| Formula | Symmetry | System | Theory | Remark | Result |
|---|---|---|---|---|---|
| α-Al2O3 | R-3c | interstitial C, charge -2 | r2SCAN | - | C self-force constant along the softest principal axis 19.7 eV/Å²; intermediate principal on-site spring constant k_mid of carbon 29.4 eV/Å²; on-site spring constant k_max of carbon in the direction of greatest stiffness 36.4 eV/Å² |
| H elimination from adsorbed cyclo[C(CH2)CHCHCHCH] to cyclo[C(CH2)CCHCHCH]* and H* on the ZrSi2(021) surface terminated by Si (axes c < a < b) | - | - | r2SCAN+rVV10//rev-vdW-DF2 | not checked against measurements | reaction energy with each species adsorbed separately -0.50 eV |
| Ir(111)/Pca2_1-Hf0.5Zr0.5O2(111)/Ir(111) junction in short circuit | - | 6 cation planes thick, ordered alloy, fcc Ir strained to fit the film, abrupt single-domain model, polarization counted from cubic fluorite, with 1/2 O removed for each outermost cation at its top interface, polarized toward the top interface | PBEsol on r2SCAN+rVV10 geometries | not checked against measurements | Ez in the film (+z along the out-of-plane polarization) -0.6 MV/cm |
| a-Al2O3 on a-InGaZn4O7 | - | Zn atom (bonded to 3 O at 1.95 to 2.15 Å and 1 C at 2.13 Å; bonded to the added C; 2.0 Å into the amorphous InGaZn4O7 from the interface) at C on O's site with added H (charge 0; spin moment 1 μB; 1.4 Å into the amorphous InGaZn4O7 from the interface) in a stack | HSE06 ΔSCF | atoms' shifts narrowly missed their lab check; one small model of the interface; the mean of any spin-split line; includes a wider rearrangement of the stack; atoms move off their sites | Zn 2p core-electron binding energy shift (ΔCEBE), zeroed at the interior average of the amorphous InGaZn4O7 film without the defect 0.12 eV |
| clean Ge(001)-2×1 | - | gain peak (mostly the antisymmetric Ge-H stretch of GeH3 bonded to Ge) in the infrared difference spectrum (after less before, reacting groups only, field normal to the surface, 20 cm-1 line width) of the step GeH4(g) → GeH3* + H* (at the two atoms of one dimer (bare Ge and bare Ge)), 2.6 nm² cell | r2SCAN+rVV10 | not checked against measurements; the product may have lower forms | increase in infrared intensity per cell (equivalent single line of the same height) 16 km/mol |
| Ru(0001) slab with an ordered (2×2) overlayer of O adatoms in threefold hcp positions (¼ monolayer) | - | O atom (bonded to C, and to Ru of the surface; one of 3 alike) of intact adsorbed Cr(CO)6, coverage 0.99 per nm² | r2SCAN on r2SCAN+rVV10 geometries | at best metastable, as a reacted form is lower | ground-state QTAIM charge of O -1.11 e; net Bader charge of the core-ionized oxygen atom, core-hole charge included -0.74 e; increase in the adsorbate's Bader electron population with the core hole (an overestimate of the charge transfer) 0.85 |
| reaction Rh(cyclo[CH2CH2CHCHCH2CHCHCH])(EtCp)* → Rh(EtCp)* + cyclo[CH2CH2CHCHCH2CHCHCH]* on Rh(100) | - | - | optB88-vdW//rev-vdW-DF2 | the same calculation in rev-vdW-DF2 missed its lab check; a bond is so stretched that an adsorbate may be little more than its pieces; close to its periodic image, so may depend on the cell's size; the barrier may be far too high, as the path may not begin at the reactant's lowest pose; the path may not begin at the reactant's pose; DFT didn't follow the whole path; the saddle is mainly another motion than the bond's breaking | Ea from the adsorbed reactant 0.56 eV |
| HfSSe (S/Hf/Se, bottom to top) atop monolayer SnS2, AbC AcB stacking | - | sites lettered from the bottom, anions in capitals, strained to a common lattice | HSE06 on r2SCAN+rVV10 geometries | not checked against measurements | computed energy band gap 1.27 eV |
| zinc blende AlN with Sr on 8.33% of the cation sites and Sn on 8.33% of the cation sites | - | stress-free, one quasi-random Al40Sr4Sn4N48 cell | r2SCAN+rVV10 | not checked against measurements | unit-cell dimension a 4.502 Å |
| Si0.5Ge0.5(100)(2×1) surface with one chlorine atom bonded to each end of every dimer | - | C atom (bonded to 3 H and N; C-N 1.45 Å; one of 6 alike) of intact adsorbed Hf(NMe2)4, coverage 0.82 per nm² | r2SCAN ΔSCF on r2SCAN+rVV10 geometries | not checked against measurements; one random arrangement of the alloy; at best metastable, as a reacted form is lower | core-level C 1s binding-energy shift relative to C bonded to 3 H and N in gaseous Hf(NMe2)4, a mean over 8 such atoms 0.11 eV; initial-state part of the C 1s shift relative to C bonded to 3 H and N in gaseous Hf(NMe2)4, a mean over 8 such atoms 1.19 eV; C 1s core-level shift, final-state (screening) term, referenced to the average over 8 C bound to 3 H and N in gaseous TDMAH -1.08 eV |
| cubic Y2O3 | - | Mn on Y's site, on the Y site with 6 O neighbours at a mean 2.28 Å, net spin 3 μB at charge +1 and 4 μB at charge 0 | HSE06 + one-dimensional multiphonon theory | the host also self-traps holes; such values missed their lab check badly, and real capture can be far faster | direct nonradiative multiphonon hole capture cross section at T = 300 K, initial charge state 0 1.6e-16 cm²; direct nonradiative multiphonon hole capture cross section at T = 150 K, initial charge state 0 1.6e-16 cm²; direct nonradiative multiphonon hole capture cross section at T = 450 K, initial charge state 0 1.7e-16 cm²; nonradiative hole capture coefficient at 300 K, direct multiphonon emission, for a centre initially in charge state 0 1.1e-09 cm³/s; activation energy of the hole capture cross section near 300 K for charge state 0 0.00 eV |
| amorphous phase of In-Ga-Zn-O with 1:1:4 cation stoichiometry | - | In atom (neighbours O at 2.11, 2.18, 2.21, 2.21, 2.22 and 2.53 Å; nearest metal Zn at 2.91 Å; 3.64 Å from the defect) at an O vacancy with one H 3.6 Å away (charge 0; as H on metal; the missing O was bonded to 2 In and 2 Zn; the metals nearest to the vacant site are In at 1.9 Å, In at 2.2 Å, Zn at 2.3 Å, Zn at 2.5 Å and In at 3.5 Å) | LAK on r2SCAN geometries | not checked against measurements; a learned potential made the glass; it may ionize in a larger cell; the isotropic part lacks core polarization; this form is never the stable one in HSE06 | isotropic hyperfine interaction with the indium-115 nucleus 33.3 MHz; smallest-magnitude principal value of the ¹¹⁵In hyperfine tensor 31.9 MHz; intermediate-magnitude principal value of the ¹¹⁵In hyperfine tensor 32.3 MHz; largest-magnitude principal value of the ¹¹⁵In hyperfine tensor 35.7 MHz |
| amorphous In-Zn oxide (In:Zn = 5:1) | - | O atom (neighbours In at 2.17 Å (which has 6 O), In at 2.18 Å (4 O), In at 2.21 Å (6 O), In at 2.25 Å (5 O); 2.41 Å from the defect) at an O vacancy (charge 0; the missing O was bonded to 4 In; nearest metals In at 1.9 Å, In at 1.9 Å, In at 2.3 Å, In at 2.4 Å and In at 3.8 Å), 1 eV broadening, energy scale calibrated to ZnO's measured peak | r2SCAN with a full core hole | not checked against measurements; a learned potential made the glass; it may ionize in a larger cell | oxygen K-edge photoabsorption cross section at peak 1 of 2 1.21 Mb; σ_peak (O K-edge, 2nd of 2 peaks) 0.72 Mb |
| zinc-blende InP | F-43m | S on P's site next to interstitial H, charge 0, C3v symmetry, local vibrational mode: the highest of 4 found about its light atoms, mainly a stretch of In-H | RPBE at r2SCAN's lattice | the structure may be metastable in r2SCAN; rough, as the stretch pulls hard on its neighbours | harmonic vibrational frequency (64-site supercell, single k-point) 1256 1/cm |
| monoclinic (P21/c) HfO2 with Be on 3.12% of the cation sites and compensating vacancies on 1.56% of the O sites | - | clamped to the polar phase's (111) plane at -2% biaxial strain, in its own lowest orientation, one quasi-random Hf31BeO63 cell | HSE06 on r2SCAN+rVV10 geometries | not checked against measurements; the monoclinic phase is strongly distorted | computed energy band gap (counting any defect levels) 5.86 eV |
| alpha-AlF3 | - | Pt_Al defect | DD-RSH-CAM | this charge state isn't settled | d_min(Pt–F), q = +3 1.81 Å; magnitude of the Pt displacement from its lattice site for defect charge +3 0.00 Å; d_min(Pt–F), q = +2 1.81 Å; magnitude of the Pt displacement from its lattice site for defect charge +2 0.01 Å; d_min(Pt–F), q = +1 1.87 Å; magnitude of the Pt displacement from its lattice site for defect charge +1 0.01 Å |
| gaseous InH(OH)2 | - | name: hydridodihydroxoindium | binary-encounter-Bethe (BEB) theory on G0W0 levels//ωB97X-D3(BJ) | not checked against measurements | electron-impact TICS at 100 eV 8.81 Å²; electron-impact TICS at 200 eV 7.59 Å²; electron-impact TICS at 500 eV 4.81 Å²; electron-impact TICS at 1000 eV 3.02 Å² |
| a shorted capacitor of wurtzite AlN (0001) between Pt(111) electrodes | - | 8 cation planes thick, fcc Pt strained to fit the film, abrupt single-domain model, with 1/3 N added for each outermost cation at its top interface, at the top electrode | PBEsol with a finer k-mesh on r2SCAN+rVV10 geometries | the same calculation in r2SCAN+rVV10 missed its lab check; an electrode reconstructed; includes any change in the interface's bonding | electron barrier with polarization pointing away from the electrode minus that with it pointing toward the electrode -0.42 eV |
| interstitial Na near the interface of SiO2 on Si(001) (model 2) | - | 0.3 Å into the amorphous SiO2 from interface 1, bonded to 5 O at charge +1 | HISS | one site in one model; shallow levels aren't counted | charge state stable for all Fermi levels in the Si band gap 1 e |
| elementary step MoO2I2* → MoO2I* + I* on B-covered Mo(321) with 16.2 preadsorbed B atoms per nm² | - | 1.11 nm² cell | optB88-vdW//rev-vdW-DF2 | the same calculation in rev-vdW-DF2 missed its lab check on clean surfaces' barriers; the search may have missed a lower arrangement of the layer; no saddle was found on the path | energy of the highest point on the proposed path relative to the gas-phase reactant -3.60 eV; shift in the gas-referenced energy maximum of the proposed path relative to the clean surface 3.10 eV |
| amorphous indium zinc oxide with an atomic In:Zn ratio of 2:1 | - | O atom (bonded to 3 In; 3.56 Å from the defect) at an O vacancy (charge +2; the missing O was bonded to 1 In and 3 Zn; nearest metals Zn at 1.8 Å, Zn at 2.0 Å, In at 2.7 Å, Zn at 2.7 Å and In at 3.3 Å) | r2SCAN | such values missed their lab check; a learned potential made the glass | ¹⁷O quadrupolar coupling constant C_Q 4.28 MHz; electric field gradient asymmetry parameter 0.53 |
| amorphous In-Ga-Zn oxide (In:Ga:Zn = 2:1:3) | - | O atom (neighbours Ga at 1.92 Å (which has 5 O), Zn at 1.98 Å (5 O), Zn at 1.98 Å (4 O), Ga at 2.14 Å (4 O); 2.7 Å from the defect) at an O vacancy (charge 0; the missing O was bonded to 1 In, 1 Ga and 2 Zn; nearest metals Ga at 1.7 Å, In at 1.9 Å, Zn at 2.0 Å, Zn at 2.6 Å and Ga at 2.8 Å), 1 eV broadening, energy scale calibrated to ZnO's measured peak | r2SCAN with half a core hole | such values missed their lab check; a learned potential made the glass; it may ionize in a larger cell | O K-edge absorption onset at a cross section of 0.25 Mb 531.68 eV; intensity-weighted mean energy of the O K-edge absorption (528–548 eV) 539.24 eV; energy of the 1st of 3 peaks in the oxygen K-edge X-ray absorption spectrum 533.2 eV; energy of the 2nd of 3 maxima in the oxygen K-edge X-ray absorption spectrum 540.1 eV; O K-edge XAS peak energy E_peak (3rd of 3) 542.3 eV |
| dissociation of adsorbed SiH3N(CH3)2 into adsorbed N(CH3)2 and SiH3 on Si-terminated NbSi2(10-12) with 16.9 preadsorbed Nb atoms per nm² | - | 1.53 nm² cell | RPBE//rev-vdW-DF2 | the surface itself rearranges; counts from the reactant's rearranged layer; the layer is metastable; only an estimate, as no saddle converged; the clean surface's value is doubtful | ΔETS relative to the clean surface (gas-phase reference for both) -1.45 eV |
| AlOs | Pm-3m, cubic | freestanding NW (wire axis ∥ [110], D = 0.57 nm), 8 atoms per repeat, as Al4Os4, 300 K, current along the wire | RPBE on rescaled r2SCAN geometries | not checked against measurements; partly reconstructed from the ideal cut; gapped, so only thermal carriers conduct and the value is very unsure | ballistic Landauer conductance 0.659 G₀; Sharvin conductance per unit area 0.196 ×10¹⁵ S/m²; ballistic conductance per unit area relative to bulk 0.147; conductivity normalised by its bulk value at the same constant τ 0.0597 |